With r²SCAN ΔSCF on r²SCAN+rVV10 geometries, we obtain for a surface O atom (bonded to H and Si, and to Hf of the adsorbate; level with the adsorbate-free surface's top heavy atom) beside the adsorbed product of the step O-HfBr3* + NH3 → O-HfBr2(NH2)* + HBr (earlier: HfBr4 binds at O-H and loses Br as HBr) on OH-terminated α-cristobalite SiO2(101) bearing 4.9 single Si–OH groups per square nanometer (surface concentration Γ = 0.61 nm⁻²) (remark: its lab check passed, but had no case like this; the product may have lower forms) a binding energy Eb of the oxygen 1s level with respect to the vacuum level of the surface without adsorbates (calibrated to one measured line) of 539.52 eV, a ΔBE(O 1s) vs. the substrate peak of 1.55 eV, an initial-state component of the O 1s binding energy shift with respect to the substrate line of 1.43 eV and a ΔBE_final(O 1s) vs. substrate peak of 0.12 eV.